## hexagonal Mo4AuGeC2 in P-6m2, uniaxial [11-20] strain of -2.4%
DFT (PBEsol) results
calculated energy gap: 0.00 eV

## Au2Ag6Bi in Immm, +1.5% shear strain between [100] and [001]
r2SCAN meta-GGA results
calculated energy gap: 0.00 eV

## rhombohedral Mn2Co4AlSn in R-3m
HSE06 hybrid DFT results
calculated energy gap: 0.00 eV

## monoclinic Sr2CuP2O8 in C2/m
optB88-vdW results
remark: doubtful: a missing or small moment may come from starting with too little spin, or none
calculated energy gap: 0.00 eV

## hexagonal MgCdZnTe3 in P63mc
HSE06 hybrid DFT results
calculated energy gap: 1.89 eV

## monoclinic MgZnSn2P4O16 in C2/m, (001) biaxial strain, ε = +1.5%
HSE06 hybrid DFT results
calculated energy gap: 4.66 eV

## monoclinic Ca2LaNbO6 in P21/c, uniaxial [001] strain of +1%
HSE06 hybrid DFT results
calculated energy gap: 4.83 eV

## hexagonal U2Nb in P6/mmm
rMS-RPBEl results
calculated energy gap: 0.00 eV

## trigonal Hf2Co3Zn in P-3m1
DFT (PBEsol) results
calculated energy gap: 0.00 eV

## trigonal ordered CdSe0.5Te0.5 in P3m1
TPSS results
calculated energy gap: 0.41 eV

## tetragonal ZrSiS4 in I41/a
HSE06 hybrid DFT results
calculated energy gap: 1.44 eV

## rhombohedral MgPbSSe in R3m, uniaxial [0001] strain of -2.4%
DFT-LDA results
calculated energy gap: 0.74 eV

## orthorhombic La3Pd4Cd4 in Immm
HSE06 hybrid DFT results
calculated energy gap: 0.00 eV

## trigonal Pb5BeS3Se3 in P3m1
DFT (PBEsol) results
calculated energy gap: 0.50 eV

## rhombohedral ZnIn4P4Te in R3m
DFT (PBEsol) results
calculated energy gap: 0.40 eV

## GaAlSe3 in Cmc21, +1.2% biaxial strain in the (010) plane
HSE06+D3(BJ) results
calculated energy gap: 2.51 eV